First-principles data

crystal & system & method & remark & reaction energy of the ligand's uptake [eV] \\
\hline
fluorinated monoclinic HfO2(-111), with 18.3 F per nm² & reaction Hf* + NH3(g) → Hf(NH3)* at a top Hf atom (originally bonded to 6 F; already out on the surface, 6.3 Å from its lattice site), in a rebuilt form of the surface, 1.31 nm² cell & r2SCAN+rVV10 & not checked against measurements; the surface has many rebuilt forms, and lower ones may exist; the surface is metastable, as it has a lower form & -1.63 \\
bare rutile TiO2(110) & reaction Ti(acnac)2* + Hacnac(g) → Ti(acnac)3* + H* (on O) (acnac = 4-iminopent-2-en-2-olate) at a top Ti atom (originally bonded to 5 O), 1.15 nm² cell & rev-vdW-DF2//r2SCAN+rVV10 & not checked against measurements; a state may be metastable; crowded by its periodic images; sensitive to the slab's thickness & -0.42 \\
ScF3(100) at its sixfold site & reaction Sc* + PMe3(g) → Sc(PMe3)* at a top Sc atom (originally bonded to 6 F), 1.62 nm² cell & RPBE//r2SCAN+rVV10 & not checked against measurements; a state may be metastable & -0.46 \\
LaCl3(10-10) & reaction La(THF)* + THF(g) → La(THF)2* at a top La atom (originally bonded to 8 Cl), 1.96 nm² cell & HSE06-D3(BJ)//r2SCAN+rVV10 & not checked against measurements; a state may be metastable & -0.50 \\
bare (0001) surface of α-Al$_2$O$_3$ & reaction AlCl3(PEt3)* + PEt3(g) → AlCl3(PEt3)2* at a top Al atom (originally bonded to 3 O), 1.37 nm² cell & r2SCAN+rVV10 & not checked against measurements; a state may be metastable; crowded by its periodic images & -0.58 \\
amorphous HfOF2 & reaction HfH2* + F* + SiH4(g) → HfH3* + SiH3F(g) at a top Hf atom (originally bonded to 6 F), 1.39 nm² cell & ωB97M-V//r2SCAN+rVV10 & not checked against measurements; one site of one small amorphous model & 0.25 \\
amorphous GaF3 & reaction Ga* + PMe3(g) → Ga(PMe3)* at a top Ga atom (originally bonded to 5 F), 1.39 nm² cell & RPBE//r2SCAN+rVV10 & not checked against measurements; a state may be metastable; one site of one small amorphous model & -1.05 \\
fluorinated (111) surface of cubic bixbyite Y$_2$O$_3$, 3.1 F atoms/nm² & reaction Y(NMe2)* + F* + HNMe2(g) → Y(NMe2)2* + HF(g) at a top Y atom (originally bonded to 3 O and 3 F), 1.94 nm² cell & r2SCAN+rVV10 & not checked against measurements; a state may be metastable & 2.12 \\
BaF$_2$ surface with (111) orientation & reaction Ba(Me2amd)* + F* + H(Me2amd)(g) → Ba(Me2amd)2* + HF(g) (Me2amd = N,N'-dimethylacetamidinate) at a top Ba atom (originally bonded to 7 F), 1.48 nm² cell & rev-vdW-DF2//r2SCAN+rVV10 & not checked against measurements & 1.21 \\
α-PdCl$_2$ (110) & reaction Pd* + DME(g) → Pd(DME)* (DME = 1,2-dimethoxyethane) at a top Pd atom (originally bonded to 4 Cl), 1.55 nm² cell & rev-vdW-DF2//r2SCAN+rVV10 & not checked against measurements; a state may be metastable & 0.19 \\
GaN(0001) with three Cl for every four top Ga atoms & reaction Ga(CH3)* + Cl* + CH4(g) → Ga(CH3)2* + HCl(g) at a top Ga atom (originally bonded to 3 N and 2 Cl), 1.05 nm² cell & HSE06-D3(BJ)//r2SCAN+rVV10 & not checked against measurements; a state may be metastable; the polar slab has an unscreened field & 4.28 \\
bare CaO(100) & reaction CaCl2* + TMEDA(g) → CaCl2(TMEDA)* (TMEDA = tetramethylethylenediamine) at a top Ca atom (originally bonded to 5 O), 1.37 nm² cell & rev-vdW-DF2//r2SCAN+rVV10 & not checked against measurements; a state may be metastable & -0.67 \\